formula & case & method & computed largest eigenvalue gap in the neighborhood of the Fermi level [eV] & computed highest occupied to lowest unoccupied eigenvalue gap [eV] \\
\hline
rhombohedral perovskite BiAlO3 & Zr_Al, 1 of 8 replaced & r2SCAN+rVV10+SOC & 2.702 & 0.000 \\